Calculated properties

formula & space group & theory & result \\
\hline
LiAc3Fe2O9 & P-3m1 & r2SCAN+U & maximum ρλ over the transport axes 177 ×10⁻¹⁶ Ω m²; degree of transport spin polarisation 100 % \\
Ta2 V1 & Cmcm, orthorhombic & r2SCAN & imaginary part of the dielectric constant due to interband transitions at 3 eV 20; imaginary part of the dielectric constant due to interband transitions at 5 eV 12 \\
Ag6 Ca2 Pd1 & C2/m, monoclinic & r2SCAN & enthalpy of formation -0.2 eV per atom \\
H2 Ho1 O4 Tm1 & Pm, monoclinic & r2SCAN & distance between the nearest oxygen and hydrogen atoms 0.96 Å; distance between the nearest thulium and oxygen atoms 2.22 Å; distance between the nearest holmium and oxygen atoms 2.24 Å \\
Ga1 Pt5 Sc2 & Pbam, orthorhombic & r2SCAN & reflectance at 450 nm 60 %; reflectance at 550 nm 60 %; reflectance at 633 nm 59 %; reflectance at 650 nm 59 % \\
Cu1 La1 Se1 Sr1 Te2 & Cmcm, orthorhombic & r2SCAN+rVV10 & hole eff. mass (a direction) 0.76 m₀; c-axis hole effective mass 0.99 m₀; hole effective mass along b 1.1 m₀ \\
Br5 C1 Gd3 & P1̄, triclinic & r2SCAN+rVV10 & enthalpy of formation -1.8 eV per atom \\
laurionite-type Pb(OH)Br & - & r2SCAN shifted to the HSE06 gap with spin–orbit coupling & refractive index extrapolated to infinite wavelength 2.15; ε_∞ 4.63; n at 589 nm 2.26; optical anisotropy Δn in the long-wavelength limit 0.082; optical birefringence at 589 nm 0.105; Abbe no. 14 \\
Fe1 Fr3 H6 & Fm3̄m, cubic & r2SCAN & site-averaged Fe spin moment (incl. induced contributions) 1 μB \\
Ba2 Cl6 Mg1 & P2₁/c, monoclinic & r2SCAN+rVV10 & average QTAIM atomic volume of Ba 25.9 Å3; average QTAIM atomic volume of Mg 5.4 Å3; average QTAIM atomic volume of Cl 31.5 Å3 \\
Li1 Nd1 O4 Ti1 & P4/nmm, tetragonal & r2SCAN & lithium electric field gradient (V_zz) 0.191 ×10²¹ V/m²; asymmetry parameter η of the Li EFG tensor 0.00; absolute value of the nuclear quadrupole coupling constant of lithium 0.185 MHz; position of the highest-frequency peak in the lithium NQR spectrum 0.092 MHz; titanium electric field gradient (V_zz) 3.04 ×10²¹ V/m²; asymmetry parameter η of the Ti EFG tensor 0.00 \\
K3PaU2Te6 & C2/m & r2SCAN+rVV10 & computed band gap 0.0 eV \\
Ba3 N6 P2 Sr1 & P3̄m1, trigonal & r2SCAN shifted to the HSE06 gap & refractive index extrapolated to infinite wavelength 2.10; ε_∞ 4.40; n at 589 nm 2.18; optical anisotropy Δn in the long-wavelength limit 0.173; optical birefringence at 589 nm 0.200; direct absorption onset at α = 1 μm⁻¹ 3.35 eV \\
In1 Ni1 Sr1 & Pnma, orthorhombic & r2SCAN & Sr 4d partial density of states at the Fermi level per eV per Sr atom 0.40; Ni 3d partial density of states at the Fermi level per eV per Ni atom 0.63; In 5s partial density of states at the Fermi level per eV per In atom 0.044; In 5p partial density of states at the Fermi level per eV per In atom 0.61 \\
C₁₈H₁₅BrO₃ & P2₁, monoclinic & r2SCAN+rVV10 & enthalpy of formation -0.1 eV per atom \\
Cd1 Cl4 Na1 Rb1 & P2₁/m, monoclinic & r2SCAN+rVV10 & distance between the nearest cadmium and chlorine atoms 2.43 Å; distance between the nearest sodium and chlorine atoms 2.74 Å; distance between the nearest rubidium and chlorine atoms 3.14 Å \\